Calculated properties

reaction Ti(N(CH3)2)2(Cp)* → Ti(N(CH3)2)2* + (Cp)* on Si-terminated C49-TiSi2(021) (axes a < c < b) / r²SCAN+rVV10//rev-vdW-DF2 (remark: this method puts whole depositions too far uphill) / ΔE_rxn (species adsorbed separately): 0.35 eV
monoclinic (P21/c) Hf0.5Zr0.5O2 with Ca on 6.25% of the cation sites and W on 6.25% of the cation sites, stress-free, one quasi-random Hf14Zr14Ca2W2O64 cell / DFT (r2SCAN) (remark: not checked against measurements) / shortest axis of the pseudocubic unit cell: 5.142 Å / length of the middle pseudocubic axis: 5.206 Å / longest pseudocubic lattice parameter: 5.315 Å